First-principles data

RbNaTiO3 in C2/c, at a temperature of 300 K by r2SCAN => median velocity of phonons carrying heat along the best-conducting direction 3.0 km s⁻¹, median τ_ph (heat carriers, highest-κ direction) 1.8 ps